Calculated properties

transition-state theory on optB88-vdW//r2SCAN+rVV10 (no better than guessing on published processes) gives the initial uptake of bis(ethylcyclopentadienyl)ruthenium after the inhibitor aniline (100 Pa; a full layer wherever it stays) on adsorbate-free Mo(110) against model SiOCH (methylated a-SiO$_2$, 2.8 Si-bound CH$_3$ and 1.4 OH per square nanometre) (precursor partial pressure 10 Pa) (remark: r2SCAN+rVV10 missed its lab check on sticking probabilities; first steps on ideal surfaces, not a film's selectivity; one patch of a glass that a learned potential made; the limits are for a further step that takes 1 s or no time; the slab may have a lower form; this approach missed its lab check on selectivity; uptake on SiOCH is rough) a lower limit of log_10[R$_{uptake}$(Mo(110))/R$_{uptake}$(SiOCH)] at 150 °C of -17.6, a lower limit of log_10[R$_{uptake}$(Mo(110))/R$_{uptake}$(SiOCH)] at 250 °C of -12.2, a lower limit of log_10[R$_{uptake}$(Mo(110))/R$_{uptake}$(SiOCH)] at 350 °C of -11.1, a log10(uptake rate on Mo(110) / uptake rate on SiOCH) at 150 °C, upper limit of -5.1, a log10(uptake rate on Mo(110) / uptake rate on SiOCH) at 250 °C, upper limit of -5.1 and a log10(uptake rate on Mo(110) / uptake rate on SiOCH) at 350 °C, upper limit of -5.1.